Calculated properties

amorphous SiO₂ with 4.1 OH/nm², reaction [C4H10O2Si]H* + Ru(EtCp)2 → [C4H10O2Si]Ru(EtCp)* + EtCpH (Ru(EtCp)2 = bis(ethylcyclopentadienyl)ruthenium) at a full inhibitor layer of butyltrihydroxysilane (bound by Si(nBu)(OH)3 + H* → SiC4H11O2* + H2O; 2.8 per nm²), less one molecule per cell,, 1.45 nm² cell, gas at 10 Pa | transition-state theory on rev-vdW-DF2//r2SCAN+rVV10 (remark: not checked against measurements; an unconfirmed saddle; one patch of a glass that a learned potential made; the slab has a lower form; with estimated vibrations) | lg(k/s⁻¹) for the reaction starting from the adsorbed state, 250 °C -9.0